C17H14CuN5S (No. 2) | r²SCAN+rVV10 | m* of holes at 19° from the normal to (100) 20 m_0 | hole band mass in a direction inclined at 8° to [001] 39 m_0
Na2MnSi2O6 (Pnnm) | r²SCAN+U | electron mass parallel to the b-axis 0.46 m_0 | electron effective mass me* along the a direction 0.46 m_0 | effective electron mass in the c direction 0.47 m_0
InKP2O7 (No. 14) | r²SCAN shifted to the HSE06 gap | n (λ = 589 nm, E at 32° to c) 1.58 | refractive index n at 49° from [100] (λ = 589 nm) 1.59 | refractive index along the b axis at 589 nm 1.59
KPrS2O8 (No. 2) | r²SCAN shifted to the HSE06 gap | static refractive index n(0) 1.67 | electronic contribution to the dielectric constant 2.77 | index of refraction at 589 nm 1.68 | long-wavelength birefringence 0.034 | 589 nm birefringence 0.036 | Abbe number Vd 71